DFT results

trigonal InAl2NAs2 in P3m1, under biaxial strain of -0.5% in the (0001) plane
functional: rMS-RPBEl
atomic volume: 20.5 Å³ per atom